Computed values

Crystal & Space group & Case & Functional & Remark & Theoretical largest E$_g$ near the Fermi energy [eV] & Theoretical HOMO-LUMO energy gap ΔE$_{HL}$ [eV] & observed \\
\hline
rhombohedral GaP (gallium(III) phosphide) & No. 166 & - & DFT-LDA & - & 0.654 & 0.654 & GaP (phase not stated): band gap 2.26 eV (indirect, approximate) \\
SnHf2SiO8 & Pmmm & - & HSE06 hybrid DFT & - & 3.541 & 3.541 & - \\
triclinic Al$_2$Ga$_4$P$_5$Sb & No. 1 & - & PW91 & - & 0.675 & 0.675 & - \\
orthorhombic SnSiO$_4$ & No. 65 & neutral tin-on-silicon antisite, biaxially strained by +1.5% in the (010) plane (tetragonal {110}), cell of 24 atoms & HSE06@PBE & - & 3.821 & 3.821 & - \\
Cd3Zn3S5Se & P3m1 & - & HSE06@PBE & - & 1.558 & 1.558 & - \\
hexagonal MoWO$_4$ & No. 187 & - & r2SCAN meta-GGA & - & 0.622 & 0.622 & - \\
tetragonal SnTi$_2$Pb$_3$O$_9$ & No. 99 & neutral hydrogen at an interstitial site, 30-atom simulation cell & DFT (PBEsol) & doubtful: the moment doesn't fit the electron count, so bands are partly filled on this k-mesh & 0.429 & 0.000 & - \\
tetragonal SiGe$_2$N$_4$ & No. 122 & neutral silicon vacancy, 28-atom simulation cell & DFT-LDA & - & 1.920 & 0.000 & - \\
triclinic Ga$_5$InP$_6$ & No. 1 & - & vdW-DF-cx & - & 1.351 & 1.351 & - \\
wolframite-type scandium tantalate & - & neutral oxygen vacancy (next to 2 Sc and 1 Ta), 24-atom simulation cell & HSE06 hybrid DFT & - & 3.481 & 1.932 & - \\
Ga2O3 & P-1 & neutral O interstitial, 30-atom cell & HSE06@PBE & - & 3.483 & 3.483 & undoped Ga2O3 (monoclinic, C2/m): band gap 4.9 eV \\
rutile-type zirconium oxide & No. 136 & - & HSE06@PBE & - & 5.602 & 5.602 & ZrO2 (phase not stated): band gap 5.8 eV (indirect) \\
monoclinic Cd$_2$SeTe & No. 8 & - & HSE06 hybrid DFT & - & 1.199 & 1.199 & - \\
monoclinic H$_2$FeSO$_5$ & No. 15 & neutral oxygen vacancy (3-fold site), 36-atom simulation cell & DFT-LDA & - & 0.786 & 0.017 & - \\
gamma-germanium(IV) nitride & No. 227 & neutral germanium vacancy (4-fold site), 28-atom simulation cell & HSE06@PBE & - & 1.411 & 1.175 & - \\
monoclinic Sb$_4$S$_4$BrI$_3$ & No. 6 & chlorine on the sulfur site (site 3 of 4), 1-in-8 replacement & PBE+D3(BJ) & - & 1.316 & 0.000 & - \\
rhombohedral indium sesquioxide & - & - & DFT (PBEsol) & - & 1.086 & 1.086 & band gap 3.0 eV (corundum type, approximate) \\
Mg3CdO4 & Pm-3m & - & HSE06@PBE & - & 2.679 & 2.679 & - \\
LaYGeO5 & Pc & - & HSE06@PBE & - & 5.557 & 5.557 & - \\
rhombohedral potassium niobium oxide & - & tantalum on the niobium site, 1-in-9 replacement & HSE06@PBE & - & 4.003 & 4.003 & - \\
monoclinic Al$_3$GaPSb$_2$As & No. 6 & germanium on the antimony site (next to 4 Al), 1-in-8 replacement & DFT (PBEsol) & - & 0.535 & 0.000 & - \\
orthorhombic AlIn$_2$As$_2$Sb & No. 44 & tellurium on the arsenic site (next to 2 Al and 2 In), Te doping level: 25% & r2SCAN meta-GGA & - & 0.311 & 0.000 & - \\
tetragonal Cu$_2$ZnSnS$_4$ (copper zinc tin sulfide) & No. 82 & magnesium on the zinc site, 1-in-4 replacement & PBEsol+D3(BJ) & - & 0.353 & 0.353 & - \\
vacancy-ordered double perovskite rubidium hexabromostannate & - & lead on the tin site, 1-in-4 replacement & HSE06@PBE & - & 2.021 & 1.730 & - \\